Simulation summary

crystal  space group  theory  work function [eV]
NiAs-type CrSe(101̄2)  No. 194  r2SCAN  4.17